1. wurtzite ZnO doped with Na on 4.17% of cation sites and charge-compensated by vacancies on 2.08% of the O sites, relaxed lattice parameters and positions (zero stress), one Zn46Na2O47 SQS, no configurational averaging: LDA (remark: not checked against measurements) lattice constant a 3.206 Å, lattice constant c 5.168 Å
2. *CH2NCH → *CHNCH + *H on CoSi2(111) (Si-terminated): r2SCAN+rVV10//rev-vdW-DF2 (remark: not checked against measurements) reaction energy (each species adsorbed separately) 0.10 eV
3. B-doped wurtzite Al0.75Sc0.25N with B on 8.33% of cation sites, single-domain, fully relaxed Al32Sc12B4N48 supercell, one special quasi-random structure: r2SCAN (remark: not checked against measurements) piezoelectric constant e33 2.15 C/m², piezoelectric constant e31 -0.57 C/m², piezoelectric constant e15 -0.25 C/m², piezoelectric constant e31,f of a clamped film -1.63 C/m²
4. ZB indium phosphide, vacant phosphorus site (VP), charge +1, atom: In with 3 P at 2.60 to 2.65 Å and 1 In at 3.27 Å, 2.1 Å from the defect: r2SCAN ΔSCF (remark: such values missed their lab check, which had only other elements; one k-point can split like atoms by about 0.3 eV) core-level In 3d binding-energy shift (relative to the perfect crystal) 0.16 eV, initial-state part of the In 3d shift (relative to the perfect crystal) 0.36 eV, final-state (screening) part of the In 3d shift (relative to the perfect crystal) -0.20 eV
5. zinc-blende gallium phosphide, chromium-for-gallium substitution (CrGa): HSE06 (remark: less sure for a partly filled d or f shell; a charge may not be stable; this method missed its lab check) transition level above valence band (-1/-2) 2.02 eV, transition level below conduction band (-1/-2) 0.24 eV; vs experimental value: GaP (F-43m): defect level above the valence band = 1.85 eV (for Cr, double acceptor (2-/-), substitutional on cation site), defect level below the conduction band = 0.5 eV (for Cr, second acceptor, substitutional, photo-ESR)
6. amorphous In-Zn oxide (In:Zn = 1:5), In atom (bonded to 5 O; 3.49 Å from the defect) at an O vacancy holding one H (charge -1; as H on metal; the missing O was bonded to 3 In; nearest metals In at 2.1 Å, In at 2.1 Å, In at 2.3 Å, In at 3.5 Å and Zn at 3.5 Å): LAK on r2SCAN geometries (remark: such values missed their lab check, which had only other elements; a learned potential made the glass; it may ionize in a larger cell; metals trap two of the electrons, and in HSE06 such forms are almost never as stable as charge +1) quadrupole coupling C_Q of ¹¹⁵In 305 MHz
7. the gas-phase dissociative ionization e⁻ + GeH(OMe)2 → GeH(OMe) + OCH3⁺ (rearranged) + 2 e⁻: PBE0-D3(BJ)//ωB97X-D3(BJ) (remark: not checked against measurements) thermochemical threshold energy at 0 K 9.44 eV
8. H2O adsorption on fluorinated bixbyite In2O3(111), bridging F coverage 3.4 nm⁻², adsorbed without dissociation, 0.56/nm²: r2SCAN+rVV10 (remark: not checked against measurements) adsorption energy (negative if bound) -1.23 eV